DFT results

MgScPtAu (space group No. 216) was studied in DFT-PBEsol (remark: without LO-TO splitting), where its top optical phonon equals 272 cm-1.

Within DFT-HSE06, a (100) slab of Pd4Au3Sn (space group No. 139) (10.4 Å film) is found to have a work function of 4.80 eV.

Within DFT (LDA), TiVO4 (space group No. 109) is found to have a net moment of 0.17 μB/atom.

Within EAM (force field), a (110) slab of TiTaCo2 (space group No. 123) (6.0 Å film) is found to have a surface energy of 1.92 J/m2.

Sc2PbHfO6 (space group No. 146) was studied in DFT-r2SCAN, where its calculated widest gap near the Fermi level equals 3.583 eV and its calculated gap between filled and empty levels equals 3.583 eV.

Mn on the Ta site (Mn_Ta) in TaSi2 (space group No. 153) (1 in 9) was studied in SevenNet-l3i5 (machine-learned potential), where its substitution energy equals 1.34 eV.

Within DFT-PBEsol, a (11-20) slab of AlBAs2 (space group No. 160) (7.3 Å film) is found to have a calculated smallest direct gap of 0.903 eV.

Within DFT-PBEsol, a (010) slab of Sc2ZrNiAu2Al3 (space group No. 38) (6.2 Å film) is found to have a work function of 3.69 eV.

A (110) slab of CoCuAl2 (space group No. 225) (6.1 Å film) was studied in PBEsol+DMFT, where its largest lasting moment of a d shell in the paramagnet equals 0.328 μB, its largest instantaneous moment of a d shell equals 1.386 μB and its mass enhancement of the quasiparticles equals 1.470.

C on the Se site (C_Se) in wurtzite ZnSe (1 in 18) was studied in DFT-PBEsol (remark: doubtful), where its net spin moment of the cell equals 0.275 μB and its largest spin moment on one atom equals 0.075 μB.

Within HSE06+D3, an isolated sheet of SnPt3S8 (space group No. 10) (2 layers) is found to have an ionization energy of 6.66 eV.

A neutral Li antisite on the Os site (Li_Os) in LiOsCl6 (space group No. 12) (32-atom cell) was studied in DFT-HSE06, where its calculated widest gap near the Fermi level equals 1.770 eV, its calculated gap between filled and empty levels equals 1.770 eV, its net spin moment of the cell equals 1 μB and its largest spin moment on one atom equals 1.874 μB.